Simulation summary

Calculations on Ca impurity in Ta (Im-3m) with RPBE on r2SCAN geometries (remark: the same calculation in r2SCAN missed its lab check on differences between solutes; may not be converged with the cell's size; this route is in doubt) yield an equilibrium E_a for diffusion via vacancies, from the ground-state site of 2.87 eV. Calculations on Fe impurity in Al (Fm-3m) with optB86b-vdW on r2SCAN geometries (remark: the same calculation in r2SCAN missed its lab check on differences between solutes) yield an equilibrium E_a for diffusion via vacancies, from the ground-state site of 1.79 eV. With r2SCAN meta-GGA, we obtain for Nb impurity in Zr (P63/mmc) (remark: this method missed its lab check on differences between solutes) an equilibrium E_a for diffusion via vacancies, from the ground-state site of 2.94 eV. With r2SCAN meta-GGA, we obtain for Hf impurity in Ag (Fm-3m) (remark: this method missed its lab check on differences between solutes) an equilibrium E_a for diffusion via vacancies, from the ground-state site of 1.75 eV.